DFT results

tetragonal CrSnO$_4$ (chromium tin oxide) in I$\bar{4}$m2, no. 119, (100) surface, 3.8 Å thick by DFT-r2SCAN → electron affinity 6.03 eV
monoclinic InGaS$_2$ (indium gallium sulfide) in Cm, no. 8, freestanding sheet, 3-layer stack by mBEEF (remark: doubtful) → electron affinity 3.65 eV
In5P2AsSb2 in Imm2, (100) surface, 8.7 Å film by DFT-PBEsol → electron affinity 3.94 eV
GeSi3 in I-42d, (110) surface, 15.5 Å film, hydrogen-capped by DFT-PBEsol → electron affinity 3.76 eV
rhombohedral GaTe (gallium telluride) in R$\bar{3}$m, no. 166, freestanding sheet, number of layers: 1 by GAM → electron affinity 3.59 eV
monoclinic GeO$_2$ (001) in C2/m, no. 12, 6.0 Å thick by DFT-r2SCAN → electron affinity 5.24 eV
YMoN3 in C2/c, (001) surface, 8.6 Å film by N12 → electron affinity 4.00 eV
Ca2SiO4 in C2/c, (001) surface, 14.9 Å film by HISS → electron affinity 1.87 eV